{"compound": "benzene adsorbed on bare monoclinic WO3(001)", "system": "0.92 intact molecules per nm²", "method": "rev-vdW-DF2//r2SCAN+rVV10", "energy of adsorption, negative when adsorption is favorable [eV]": -0.45}
{"compound": "MoCl5 adsorbed on Mo(321) with an O precoverage of 10.8 nm⁻²", "system": "simulation cell of 1.11 nm² in the surface plane", "method": "r2SCAN+rVV10//rev-vdW-DF2", "remark": "the same calculation in rev-vdW-DF2 missed its lab check on clean surfaces; the layer rearranges into a higher form than its reference, and a lower one may exist; an adsorbed state may be short-lived; it may split as it lands", "Ead (negative = bound) [eV]": -3.51, "change in adsorption energy relative to the clean surface (positive = weaker binding) [eV]": 4.12}
{"compound": "HBr adsorbed on Si(100)-(2×1), with one F on each dimer atom", "system": "coverage 0.85 per nm², intact", "method": "ωB97M-V//r2SCAN+rVV10", "remark": "not checked against measurements", "energy of adsorption, negative when adsorption is favorable [eV]": -0.23}
{"compound": "TiCl3 adsorbate on Al3Ti(110), Al-terminated", "method": "optB88-vdW//rev-vdW-DF2", "remark": "the same calculation in rev-vdW-DF2 missed its lab check", "Ead (negative = bound) [eV]": -2.62, "formation energy referenced to solid Ti and gas-phase HCl and H2 [eV]": -5.53}